DFT-PBEsol gives IrAlO4 (Cmmm) a B_0 of 241 GPa.
DFT-HSE06 predicts that Ag2 S2 Se2 Si1 Zn1 (Fmm2, No. 42) has a heat of formation of -0.52 eV per atom.
DFT (LDA) gives As2 Ga5 P3 (Cm, No. 8) (under 3 GPa) an atomic volume of 20.1 A^3/atom.
DFT-r2SCAN predicts that Mg3Cu2In intermetallic (P4/mmm, No. 123) has a heat of formation of -0.08 eV per atom.
AM05 predicts that D022 VAl3 (I4/mmm, No. 139) (-0.5% isotropic strain within the (110) plane) has an atomic volume of 14.3 A^3/atom.
DFT-r2SCAN predicts that the lithium copper carbide LiCuC2 (P4/mmm, No. 123) has a heat of formation of 0.22 eV per atom.
LAK gives CrMn2Ni intermetallic (P4/mmm, No. 123) (under uniaxial strain of +1.5% in the [100] direction, other dimensions fixed) a D(E) averaged from about 0.2 eV below to about 0.2 eV above E_F of 0.952 states/eV per atom, a mean Fermi velocity ⟨v_F⟩ of 2.050 10⁵ m/s, a spin polarization around the Fermi energy of -24.46 % and a maximum site-projected spin moment of 3.737 μB.
SCAN predicts that TiCoAl5 intermetallic (P4/mmm, No. 123) has a D(E) averaged from about 0.2 eV below to about 0.2 eV above E_F of 0.361 states/eV per atom.
optB88-vdW gives VW2 intermetallic (I4/mmm, No. 139) a D(E) averaged from about 0.2 eV below to about 0.2 eV above E_F of 0.457 states/eV per atom and a mean Fermi velocity ⟨v_F⟩ of 6.860 10⁵ m/s.
vdW-DF3-opt1 gives HfSnTe4 (P3m1) a heat of formation of -0.44 eV per atom.
DFT-PBEsol predicts that MgAg2TiSe4 (I-4) (+2.25% shear strain between [110] and [001]) has a ⟨d_NN⟩ of 2.468 Å, a shortest Ti–X distance (X in the first shell) of 2.392 Å and a first-shell Ti bond distance (max.) of 2.397 Å.
DFT-r2SCAN predicts that the beryllium cadmium zinc telluride BeCd2ZnTe4 (R3m, No. 160) (remark: doubtful: two programs disagree under PBEsol) has a mean κ_lat (T = 300 K) of 3.881 W m-1 K-1 and an isotropic average of the lattice thermal conductivity tensor at 300 K in the absence of isotopic disorder of 3.962 W m-1 K-1.